Calculated properties

According to r2SCAN on HSE06 geometries, the Mg_Al–Mg_Al center in theta-Al2O3 (charge +1, spin 3/2, on the Al site with 4 O at a mean 1.77 Å and the Al site with 6 O at a mean 1.93 Å, about C1 symmetry, nucleus: O with 2 Al at 1.82 to 1.92 Å and 1 Mg at 1.93 Å, 2.97 Å from the atom with the most spin) has a quadrupole coupling eQVzz/h of ¹⁷O of -8.18 MHz and a net spin on the atom (in its Voronoi cell) of 0.553 electrons.
At the r2SCAN on HSE06 geometries level, the Al_Hf–Si_Hf center in monoclinic HfO2 (charge 0, spin 1/2, about C1 symmetry, nucleus: O with 1 O at 2.13 Å and 3 Hf at 2.14 to 2.20 Å, with the most spin) (remark: a lower, rearranged state exists) shows a quadrupole coupling eQVzz/h of ¹⁷O of -7.53 MHz and a net spin on the atom (in its Voronoi cell) of 0.543 electrons.
At the r2SCAN on HSE06 geometries level, the F_O–Ga_Zr center in monoclinic ZrO2 (charge +1, spin 1/2, on the O site with 3 Zr at a mean 2.09 Å, about C1 symmetry, nucleus: O with 1 Ga at 1.90 Å and 2 Zr at 2.10 to 2.15 Å, 2.67 Å from the atom with the most spin) (remark: a lower, rearranged state exists) shows a quadrupole coupling eQVzz/h of ¹⁷O of -2.98 MHz and a net spin on the atom (in its Voronoi cell) of 0.055 electrons.